Q: What does PET-MAD-S 1.6 (machine-learned potential) give for monoclinic Al₂AsBi₂In in #8?
A: The volume is 31 Å³ per atom.

Task: estimate the PBE result for orthorhombic Al₄AsP₃ in #38.
Answer: formation energy per atom -0.6 eV/atom

Task: estimate the PBE result for tetragonal Fe₂PdPt in #123.
Answer: formation energy per atom -0.2 eV/atom

Task: estimate the LDA result for orthorhombic BCoNi in #69 (remark: doubtful: it includes the strain energy of another functional's geometry).
Answer: formation energy per atom -0.3 eV/atom

Q: What does SevenNet-0 (machine-learned potential) give for tetragonal C₂Hf₃N₂Zr in #139 ((001) in-plane biaxial strain of -2.25%)?
A: The volume is 12 Å³ per atom.

Q: What does PET-OMat-S (machine-learned potential) give for trigonal GeSi in #164 (-3% [0001] uniaxial strain)?
A: The lowest ω_opt(Γ) (< 0 if imaginary) is 64.86 cm-1.

Q: What does SCAN give for In2Ga2AlP5 in R3m?
A: The formation energy per atom is -0.4 eV/atom.

Task: estimate the PBE result for K2Zn3P2Br2 in Ima2 (+1.5% shear strain between [001] and [100]).
Answer: mean nearest-neighbour distance 2.612 Å, shortest bond length from K to its first coordination sphere 3.405 Å and longest center-to-vertex distance in the K coordination polyhedron 4.367 Å